Computed values

## Tb3Mn4Ge2Si2 (Immm, #71)
DFT-PBE results
formation energy per atom: -0.4 eV atom⁻¹

## NbZr3O8 (Pmm2, #25)
DFT (LDA) results
formation energy per atom: -3.6 eV atom⁻¹

## Cd5SeTe4 (I4/mmm)
revTPSS results
remark: doubtful: it includes the strain energy of another functional's geometry
formation energy per atom: -0.3 eV atom⁻¹

## ZrSi5C6 (P3m1)
DFT-PBEsol results
formation energy per atom: -0.1 eV atom⁻¹

## AgCu7O4 (P2/m, #10)
MACE-MPA-0 (machine-learned potential) results
formation energy per atom: -0.5 eV atom⁻¹

## TaInAs (C2, #5)
PET-OMat-S (machine-learned potential) results
formation energy per atom: 0.1 eV atom⁻¹

## Ga4AlP4As (R3m, #160)
DFT-PBEsol results
formation energy per atom: -0.4 eV atom⁻¹

## Cs4HfGeCl12 (R-3m)
DFT-PBEsol results
formation energy per atom: -1.8 eV atom⁻¹

## Y6AlGaN8 (C2/m, #12)
SCAN results
remark: doubtful: it includes the strain energy of another functional's geometry
formation energy per atom: -1.6 eV atom⁻¹

## ordered Ga0.375Al0.625N (P3m1, #156), ordered P3m1 structure with 38% unlike-atom pairs
DFT-PBE results
remark: doubtful: it includes the strain energy of another functional's geometry
formation energy per atom: -1.2 eV atom⁻¹

## FeTe2 (P-3m1, #164)
SevenNet-0 (machine-learned potential) results
remark: not the ground state; doubtful: it includes the strain energy of another functional's geometry
formation energy per atom: -0.1 eV atom⁻¹
experiment: FeTe2 (Pnnm): formation enthalpy = -17.2 kcal/mol, or -0.249 eV/atom (298 K)

## GePb2C2 (R3m, #160)
DFT (LDA) results
formation energy per atom: 0.9 eV atom⁻¹